DFT results

bare monoclinic HfO2(001), ordered monolayer of the carboxylic acid C9H18O2 (R-COOH → RCOO* + H*, R = octyl, H* on a surface anion) | BEEF-vdW on rev-vdW-DF2 geometries (remark: this kind of calculation missed its lab check; at one density or more, includes a rearrangement of the surface) | grafting density that minimizes the energy per molecule (candidates 2.53 and 3.79) 2.53 molecules/nm²
clean alpha-Al2O3 (0001), ordered monolayer of the phosphonic acid C6H7O3P (R-PO(OH)2 → RPO3H* + H*, R = phenyl, H* on a surface anion) | r²SCAN+rVV10 on rev-vdW-DF2 geometries (remark: this kind of calculation missed its lab check; at one density or more, protons moved, so the layer isn't quite the equation's product; at one density or more, includes a rearrangement of the surface) | energetically most favorable coverage on a per-molecule basis (out of 2.56, 3.41 and 5.11) 2.56 molecules/nm²
clean copper (111) surface, ordered monolayer of the thiol C2H6S (R-SH → RS* + ½ H2, R = ethyl) | BEEF-vdW on rev-vdW-DF2 geometries (remark: this kind of calculation missed its lab check; without the metal adatoms that real thiolates bind) | energetically most favorable coverage on a per-molecule basis (out of 3.64, 4.55 and 5.21) 4.55 molecules/nm²
bare Cu2O(111), ordered monolayer of the alcohol C12H26O (R-OH → RO* + H*, R = dodecyl, H* on a surface anion) | BEEF-vdW on rev-vdW-DF2 geometries (remark: this kind of calculation missed its lab check; a non-stoichiometric surface may be more stable; at one density or more, not every molecule is bonded to the surface; at one density or more, protons moved, so the layer isn't quite the equation's product; at one density or more, includes a rearrangement of the surface) | grafting density that minimizes the energy per molecule (candidates 3.23 and 4.84) 3.23 molecules/nm²
bare Mo(110), ordered monolayer of the phosphonic acid C2H7O3P (R-PO(OH)2 → RPO3H* + ½ H2, R = ethyl) | r²SCAN+rVV10 on rev-vdW-DF2 geometries (remark: this kind of calculation missed its lab check) | energetically most favorable coverage on a per-molecule basis (out of 3.58, 4.09 and 4.77) 4.77 molecules/nm²
bare m-WO3(001) surface, ordered monolayer of the sulfonic acid C6H6O3S (R-SO3H → RSO3* + H*, R = phenyl, H* on a surface anion) | optB88-vdW on rev-vdW-DF2 geometries (remark: this kind of calculation missed its lab check; at one density or more, protons moved, so the layer isn't quite the equation's product) | grafting density that minimizes the energy per molecule (candidates 1.84 and 3.69) 3.69 molecules/nm²
bare m-ZrO2(-111) surface, ordered monolayer of the phosphonic acid C10H6F17O3P (R-PO(OH)2 → RPO3H* + H*, R = 1H,1H,2H,2H-perfluorodecyl, H* on a surface anion) | r²SCAN+rVV10 on rev-vdW-DF2 geometries (remark: this kind of calculation missed its lab check; at one density or more, protons moved, so the layer isn't quite the equation's product) | grafting density that minimizes the energy per molecule (candidates 2.25 and 3.38) 2.25 molecules/nm²
clean tungsten (110) surface, ordered monolayer of the carboxylic acid C13H10O2 (R-COOH → RCOO* + ½ H2, R = biphenyl-4-yl) | BEEF-vdW on rev-vdW-DF2 geometries (remark: this kind of calculation missed its lab check; at one density or more, a carboxylate has bent over, and binds through its carbon too) | energetically most favorable coverage on a per-molecule basis (out of 3.54, 4.04 and 4.72) 4.04 molecules/nm²
clean cobalt (0001) surface, ordered monolayer of the phosphonic acid C12H27O3P (R-PO(OH)2 → RPO3* + H2, R = dodecyl) | r²SCAN+rVV10 on rev-vdW-DF2 geometries (remark: this kind of calculation missed its lab check) | energetically most favorable coverage on a per-molecule basis (out of 3.17, 3.81 and 4.76) 4.76 molecules/nm²
bare Ru(0001), ordered monolayer of the amine C12H27N (R-NH2 → RNH2*, R = dodecyl) | rev-vdW-DF2 (remark: this kind of calculation missed its lab check) | energetically most favorable coverage on a per-molecule basis (out of 3.97, 4.54 and 5.29) 3.97 molecules/nm²
bare (101) surface of anatase TiO2, ordered monolayer of the carboxylic acid C12H24O2 (R-COOH → RCOO* + H*, R = undecyl, H* on a surface anion) | BEEF-vdW on rev-vdW-DF2 geometries (remark: this kind of calculation missed its lab check) | energetically most favorable coverage on a per-molecule basis (out of 2.58, 3.45 and 5.17) 3.45 molecules/nm²